According to transition-state theory on r2SCAN+rVV10 (no better than guessing on published processes), the initial uptake of Mo(C6H6)2 after the inhibitor (dimethylamino)trimethylsilane (100 Pa; a full layer wherever it stays) on bare Mo(110) versus amorphous SiO2 with 4.1 OH per nm² (precursor at 10 Pa) (remark: this method missed its lab check on sticking probabilities; first steps on ideal surfaces, not a film's selectivity; one patch of a glass that a learned potential made; the limits are for a further step that takes 1 s or no time; the slab has a lower form; this approach missed its lab check on selectivity; uptake on Mo(110) is rough; uptake on SiO2 is rough) has a lower bound on log10 of the ratio of uptake rates, Mo(110) to SiO2, at 150 °C of 31.0, a lower bound on log10 of the ratio of uptake rates, Mo(110) to SiO2, at 250 °C of 25.0, an upper end of the range of log10(rate on Mo(110) / rate on SiO2) for uptake at 150 °C of 32.1 and an upper end of the range of log10(rate on Mo(110) / rate on SiO2) for uptake at 250 °C of 28.5.